Simulation summary

When the reaction CH3CH2CH* → CH3CH2C* + H* on Si-terminated tetragonal MoSi2(112) is calculated with rev-vdW-DF2 (remark: not checked against measurements), the reaction energy at infinite separation of the adsorbed species is -0.32 eV. When the O-transfer step from adsorbed CH3C(O)2N to the Cu(111) surface, CH3C(O)2N* → CH3C(O)N* + O* is calculated with optB88-vdW//rev-vdW-DF2 (remark: not checked against measurements), the reaction energy at infinite separation of the adsorbed species is -1.33 eV.